Calculated properties

compound & space group & functional & D(E) averaged from about 0.4 eV below to about 0.4 eV above EF [states/eV per atom] \\
\hline
Ta₄BC & P4/mbm & r²SCAN+rVV10 & 0.427 \\
TaMo₃Se₈ (tantalum molybdenum selenide) & Imm2 & r2SCAN meta-GGA & 0.303 \\